- intermetallic TiNbCo4 (F-43m, #216): PBE+D2 density of states within about 0.4 eV of the Fermi energy 1.510 states/eV per atom, near-E_F spin polarization -12.13 %, largest atomic spin magnetic moment 0.433 μB